Computed values

| Formula | Space group | System | Theory | Remark | Electron effective mass m* [m₀] | experimental value |
|---|---|---|---|---|---|---|
| MoO2Br2 | Cc | +1.5% shear strain between [001] and [010] | rev-vdW-DF2 | - | 0.98 | - |
| HgMg2O3 | Cm, #8 | - | DFT-PBE | - | 0.28 | - |
| PbCdSe2 | Cm, #8 | in the unit cell of PbCdS2 | DFT-PBEsol | - | 0.47 | - |
| Sc2InAlN4 | C2/m, #12 | uniaxial strain ε = +0.8% along [100] | DFT-PBEsol | doubtful | 0.60 | - |
| TiSiC2 | P3m1, #156 | - | DFT-PBE | doubtful | 0.93 | - |
| Mg3HgF8 | Pmmm, #47 | - | DFT (LDA) | - | 0.64 | - |
| GeSiS4 | I-4, #82 | - | GLLB-SC | - | 0.83 | - |
| Ba2ZrPbO6 | P4/mmm, #123 | - | vdW-DF-C09 | - | 0.27 | - |
| Au2BiGaO4 | P-3m1, #164 | - | DFT (LDA) | - | 0.45 | - |
| Cs3KAg2Bi2 | Pm, #6 | - | DFT-PBE | - | 0.18 | - |
| Zn3SiO5 | P4/nmm, #129 | - | PBEsol+D3(BJ) | - | 0.27 | - |
| Na2LiS3 | Amm2, #38 | -2% biaxial strain parallel to (001) | RPBE | - | 0.32 | - |
| Na2TaNbO6 | P4/mmm | - | DFT-PBEsol | doubtful | 0.40 | - |
| α-trisilicon tetranitride | - | (11-20) in-plane biaxial strain of +2.4%, no out-of-plane cell relaxation | DFT-PBE | - | 0.39 | Si3N4 (amorphous): electron mass = 0.5 m_e (film, approximate value) |
| SnSi2O6 | C2, #5 | -1.2% biaxial strain parallel to (100) | revPBE+D3(BJ) | - | 0.58 | - |
| MgZnSe2 | R3m | at 4.5 GPa | PBEsol+U | - | 0.15 | - |
| SnTiSi2O8 | I-4m2, #119 | - | mBJ | - | 5.66 | - |
| Al4TeSeS2 | - | isolated sheet | DFT-PBEsol | doubtful | 0.45 | - |
| sidorenkite (Na3MnCPO7) | - | uniaxial strain ε = -1% along [001] | DFT-PBEsol | - | 0.53 | - |
| CsReSe4 | I41/amd, #141 | - | DFT-PBE | - | 0.75 | - |
| Mg4SnSiO8 | F-43m | -2.4% biaxial strain in the (001) plane | vdW-DF-C09 | - | 0.33 | - |
| MgO (magnesia) | Fm-3m, #225 | - | DFT (LDA) | - | 0.35 | - |
| Ca2OF2 | Cmmm, #65 | at 3 GPa | DFT-PBEsol | - | 0.64 | - |
| Hg2BrI | I4mm | +3% biaxial strain in the (110) plane, other dimensions held | DFT-PBEsol | - | 0.31 | - |